DFT results

sp²-bonded amorphous phase of BN, one Ne atom, transition state at the bottleneck of one cell, ring of 6 B and 6 N atoms, centered 1.88 Å from the nearest atom of the unperturbed glass, shortest Ne–B distance 2.17 Å by r2SCAN+rVV10 (remark: the glass is a bond-switching model) → highest harmonic frequency from the guest-only partial Hessian 530 cm^-1, guest harm. vib. freq. (2nd highest, glass fixed) 320 cm^-1